Calculated properties

Crystal & Case & Theory & Ionization potential [eV] \\
\hline
argyrodite Ag$_{7}$PS$_{6}$(111) surface & S (out of Ag$_{3}$S) termination above 3 Ag and Ag, from the bulk band edges & DFT-HSE06 & 5.97 \\